Computed values

HSE06 predicts that Ti_{Mg} in orthorhombic MgSiO₃ perovskite (substitution level 1/8) has a substitution energy E_sub of 1.7 eV.
r2SCAN+D3(BJ) gives neutral v_{Bi} in BiN₉ (space group P1̄) (calculated in a cell of 40 atoms) a calculated largest eigenvalue gap in the neighborhood of the Fermi level of 2.259 eV and a calculated ε(lowest unoccupied) − ε(highest occupied) of 0.113 eV.
r2SCAN+rVV10 gives Sn₂Ge₂SeS₅ (space group P2₁) a heat of formation of -0.5 eV per atom.
r2SCAN+rVV10 predicts that In_{Ge} (site 2 of 2) in Ge₂Sb₄S₃Te₅ (space group Cm) (substitution level 1/6) has a calculated ε(lowest unoccupied) − ε(highest occupied) of 0.000 eV.